Simulation summary

hydroxylated monoclinic ZrO2(-111) surface (4.5 bridging OH/nm²), O atom (bonded to H and C, and to Zr of the surface; donating an H bond to O) of intact adsorbed CF3COOH, 0.75 nm⁻² coverage
functional: r2SCAN ΔSCF on r2SCAN+rVV10 geometries
remark: not checked against measurements; at best metastable, as a reacted form is lower; a bond of the surface opens
O 1s core-level shift (CLS) from the O with H and C as bonded neighbors in an isolated CF3COOH molecule: -4.06 eV
O 1s initial-state CLS relative to the O bonded to H and C in the free CF3COOH molecule: -1.97 eV
O 1s CLS final-state component relative to gas-phase CF3COOH O bound to H and C: -2.09 eV

amorphous In-Ga-Zn-O (In:Ga:Zn = 2:3:1), O atom (neighbours Ga at 1.90 Å (which has 4 O), In at 2.11 Å (5 O), In at 2.25 Å (5 O), In at 2.29 Å (4 O); 2.61 Å from the defect) at an O vacancy with one H 3.4 Å away (charge 0; as H on metal; the missing O was bonded to 2 In and 2 Ga; the metals nearest to the vacant site are In at 2.2 Å, In at 2.3 Å, Zn at 2.4 Å, In at 2.7 Å and Ga at 3.2 Å)
functional: HSE06 on r2SCAN geometries
remark: not checked against measurements; a learned potential made the glass; this form is never the stable one in HSE06
¹⁷O Fermi contact term: -186 MHz
principal value of A(¹⁷O) with the smallest magnitude: -173 MHz
intermediate-magnitude principal component of the oxygen-17 hyperfine interaction: -177 MHz
principal ¹⁷O HFCC (largest in magnitude): -209 MHz

dissociation of adsorbed Ir(CH2CHCH2)3 into adsorbed Ir(CH2CHCH2)2(CH2CCH2) and H on O-precovered Ir(111) (5.0 O atoms per nm²), cell cross-section 1.61 nm^2
functional: harmonic transition-state theory on optB88-vdW//rev-vdW-DF2
remark: the same calculation in rev-vdW-DF2 missed its lab check on clean surfaces' barriers; may be too fast, as any rise to the separated fragments isn't counted
log10(k_f/s⁻¹) at 200 °C: 9.3
log10(k_f/s⁻¹) at 300 °C: 10.1
log10(k_f/s⁻¹) at 400 °C: 10.6

amorphous oxide of In and Zn in the atomic ratio 2:1, O atom (bonded to 4 In; 2.80 Å from the defect) at an O vacancy (charge 0; the missing O was bonded to 3 In; nearest metals In at 1.7 Å, In at 2.1 Å, In at 3.4 Å, In at 3.6 Å and In at 3.8 Å)
functional: LAK on r2SCAN geometries
remark: such values missed their lab check; a learned potential made the glass; it may ionize in a larger cell
¹⁷O quadrupolar coupling constant C_Q: -1.05 MHz

cubic ordered Ga0.75Al0.25P [P-43m], Cu on the Al site, atomically ordered alloy
functional: DD-RSH-CAM
remark: this charge state isn't settled
Cu–P nearest-neighbour bond length for charge 0: 2.32 Å
copper displacement from the lattice site in the 0 charge state: 0.13 Å
Cu–P nearest-neighbour bond length for charge -1: 2.36 Å
copper displacement from the lattice site in the -1 charge state: 0.01 Å
Cu–P nearest-neighbour bond length for charge -2: 2.31 Å
copper displacement from the lattice site in the -2 charge state: 0.01 Å

cubic calcium fluoride [Fm-3m], defect pair of La on the Ca site and Na on the Ca site, lowest formation energy configuration for each q
functional: DD-r2SCAN
remark: the supercell may bias an open shell's anisotropy; not checked against measurements
P_min (q = -1, E_F at VBM), lowest principal value of the elastic dipole tensor P_ij (P > 0 for expansion): 7.0 eV
median eigenvalue of P_ij for q = -1 and E_F = E_v (positive = lattice expansion): 9.6 eV
largest elastic dipole eigenvalue at charge -1, Fermi energy at the valence-band maximum (positive if the lattice expands): 10.7 eV

reaction of InF3 with PH3 to form In(PH2)F2 and HF in the gas phase
functional: PBE0-D3(BJ)//ωB97X-D3(BJ)
ΔH_rxn at 298 K: -44.4 kJ mol⁻¹

reaction TaH3Cp2(g) + 3 SiH2Cl2(g) → TaSi2(s) + SiCl2(g) + 5 C2H2(g) + 5/2 H2(g) + 4 HCl(g)
functional: ωB97M-V with measured sublimation enthalpies and rev-vdW-DF2's formation energy of the solid
remark: this method missed its lab check
ΔH(298 K) of reaction: 13.52 eV

surface decomposition of AlH(CH3)* to Al(CH3)* + H* on the Al termination of Ni2Al3(10-11)
functional: harmonic transition-state theory on rev-vdW-DF2
remark: this method missed its lab check on barriers
log10(k_f/s⁻¹) at 200 °C: 10.6
log10(k_f/s⁻¹) at 300 °C: 11.1
log10(k_f/s⁻¹) at 400 °C: 11.4
log10(k_rev/s⁻¹) at 300 °C, per site at unit coverages: 9.8

the reaction CH3CH(CH3)OH* → CH3CH(CH2)OH* + H* on Ru(0001) precovered with 1.3 cod per nm², 1.59 nm² cell, cod: 1,5-cyclooctadiene
functional: r2SCAN+rVV10//rev-vdW-DF2
remark: the same calculation in rev-vdW-DF2 missed its lab check on clean surfaces' barriers
transition-state energy relative to the adsorbed reactant: 0.72 eV

freestanding (101)-oriented tetragonal ZrO2 (P42/nmc) thin film with a thickness of 6 cation layers, indexed on a 3.6 × 3.6 × 5.2 Å cell, with 2 H2O taken up on each face, doped with 2 Gd for Zr and 1 O vacancy per 45 Å² cell, dopants in the outermost cation layer
functional: r2SCAN on r2SCAN+rVV10 geometries
remark: not checked against measurements; sensitive to the arrangement of H
doping-induced change in the vacuum level difference (dopant-side surface minus opposite surface): -1.23 eV

monoclinic HfO2 [P21/c], F on O's site next to La on Hf's site, charge -1, spin 1/2, on the O site with 3 Hf at a mean 2.08 Å, about C1 symmetry, nucleus: Hf with 7 O at 2.05 to 2.23 Å, 3.54 Å from the atom with the most spin
functional: HSE06
remark: hardly checked against measurements for such a metal; this charge is never the stable one; the orbital term is left out, and may be large; the isotropic part lacks core polarization
¹⁷⁷Hf Fermi contact hyperfine interaction: 13.1 MHz
¹⁷⁷Hf anisotropic hyperfine parameter b (A∥ = a + 2b): -0.37 MHz

monolayer SnSSe on monolayer GaSe, Se-Sn-S from the bottom, in AbbA BaC stacking, bottom-up stacking notation, uppercase anions, strained into a commensurate 1×1 cell
functional: r2SCAN+rVV10
remark: not checked against measurements
E_VBM − E_vac (top-side vacuum, k at 0.21 of Γ→K): -6.319 eV
layer-resolved VBM weight (layer 1, numbered bottom to top): 89 %
layer-resolved VBM weight (layer 2, numbered bottom to top): 11 %
CBM energy at the M point referenced to the top-surface vacuum level: -5.421 eV
projected weight of the lowest-energy conduction band state on layer 1 from the bottom: 3 %
projected weight of the lowest-energy conduction band state on layer 2 from the bottom: 97 %

O vacancy with added NH near the interface of amorphous Al2O3 on amorphous SiO2, at a depth of 1.2 Å in amorphous Al2O3 from interface 1
functional: HSE06
remark: one site in one model; the passivant doesn't stay bonded at the defect; the defect moves or rebonds away from this site
net spin magnetic moment in charge state +6: 0.00 μ_B

zinc-blende gallium phosphide [F-43m], Ge on the P site, total spin moment of 1 μB in the 0 charge state and 0 μB in the -1 charge state
functional: HISS
remark: such values missed their lab check
effective phonon energy at charge 0, 0/-1 configuration coordinate: 21 meV
energy released on relaxing charge state -1 from the equilibrium geometry of charge state 0 to its own: 0.33 eV
HR factor, q = -1, starting at the q = 0 geometry: 11
effective phonon energy at charge -1, 0/-1 configuration coordinate: 28 meV
full width at half maximum of the emission band at 0 K for electron capture at charge 0: 0.24 eV

the aqueous cleavage of the Si-N bond of Si(NHSiH3)F2-NHSiH3 (a cluster model of silicon nitride) by F⁻ with NH4⁺, 3 further explicit waters, etchant at 1 mol/L, its parts already together, a second alternative to the lowest path found, associative path
functional: PBE0-D3(BJ)/SMD//B3LYP-D4
remark: this method missed its lab check; ωB97M-V's Si-N barriers are far below those from measured etch rates
Δ‡G at 25 °C (greatest increase from the reactants or any preceding local minimum): 54.9 kJ mol⁻¹

hexagonal lanthanum oxide, defect pair of Si on the La site and a vacant O site, charge +3, at three O sites (4-, 6- and 4-coordinated), C1
functional: HSE06 at r2SCAN's lattice
⟨d(Si–O)⟩ over 4 O neighbors of the defect Si: 1.663 Å

amorphous oxide of In and Zn in the atomic ratio 1:5, Zn atom (bonded to 4 O at 1.99 to 2.11 Å), defect-free quenched configuration #5
functional: r²SCAN
remark: such values missed their lab check; a learned potential made the glass
⁶⁷Zn NMR quadrupolar coupling parameter C_Q: 34.0 MHz
electric field gradient asymmetry parameter: 0.32

bare Ni(111), ordered monolayer of the thiol C11H22S (R-SH → RS* + ½ H2, R = undec-10-enyl), 4.81 molecules per nm², 1 per cell
functional: BEEF-vdW on rev-vdW-DF2 geometries
remark: this kind of calculation missed its lab check; such changes were mostly too negative
ΔWF upon coating: -1.58 eV

an extra O atom in amorphous VN, begun with parallel moments, mean over cells, without zero-point energy
functional: r2SCAN on rescaled PBEsol geometries
remark: not checked against measurements; this functional tends to overestimate metals' moments; a most stable site has a host atom moved to another place, and a lower one may have been missed; the glass itself settled at a site, which makes this unsure; the magnetic state may change with the impurity at a site; a learned potential made the glass
energy of solution per solute atom at the most favorable site with respect to gas-phase triplet O2: -3.53 eV

gas-phase protolysis TiCp(OH)2Cl + H2O → TiCp(OH)3 + HCl
functional: PBE0-D3(BJ)//ωB97X-D3(BJ)
remark: the same calculation in ωB97M-V missed its lab check on activation energies; the saddle lies below the separated products
enthalpy of activation at 298 K (singlet pathway, from separated reactants): 19.9 kJ mol⁻¹

intermediate in the aqueous cleavage of the Si-H bond of SiH(SiH3)(OH)-H (a cluster model of silicon) by HF, 3 further explicit waters, etchant at 1 mol/L, associative path; at this point: adduct
functional: B3LYP-D4/C-PCM
Si-H bond distance (bond to the leaving group): 1.491 Å
d(Si–F) of the new bond: 1.784 Å
bond angle between the newly attached and departing groups: 90 deg

amorphous Ga-Zn oxide (Ga:Zn = 1:2), O atom (neighbours Ga at 1.88 Å (which has 4 O), Zn at 1.90 Å (3 O), Zn at 1.94 Å (4 O), Zn at 2.31 Å (5 O); 2.48 Å from the defect) at an O vacancy holding one H (charge +1; as H on metal; the missing O was bonded to 1 Ga and 2 Zn; nearest metals Ga at 1.7 Å, Zn at 2.0 Å, Zn at 2.1 Å, Ga at 3.0 Å and Zn at 3.4 Å)
functional: HSE06 ΔSCF on r2SCAN geometries
remark: not checked against measurements; a learned potential made the glass; without the cell's charged background, about 0.2 eV higher per unit of positive charge
O 1s binding energy relative to the average for oxygen in the defect-free film: 0.32 eV

Mg diffusion along the coincidence interface of Cu(111) with N-terminated wurtzite AlN(000-1), coincidence-site match of 13:9 surface cells, θ = 13.9°, AlN strain -2.2%, -2.2%
functional: RPBE
remark: the same calculation in r2SCAN missed its lab check; an idealized interface; the cell's two interfaces act on each other across the thin layer
activation energy for diffusion along [-101] (including any defect formation energy): 1.28 eV
activation energy for diffusion along [1-21] (including any defect formation energy): 1.28 eV
activation energy in the easiest direction minus the bulk value: -0.27 eV
activation enthalpy of s·δ·D_gb relative to volume diffusion, lowest-energy direction: -1.85 eV